{"compound": "amorphous InGaZnO4", "system": "O atom (bonded to 1 In, 1 Ga and 2 Zn; 3.36 Å from the defect) at interstitial H (charge +1; as a hydroxyl; nearest metals Ga at 2.4 Å, Ga at 2.5 Å, Zn at 2.7 Å, Ga at 3.0 Å and Ga at 3.1 Å)", "method": "HSE06 on r2SCAN geometries", "remark": "such values missed their lab check; a learned potential made the glass", "quadrupole coupling C_Q of ¹⁷O [MHz]": -1.70}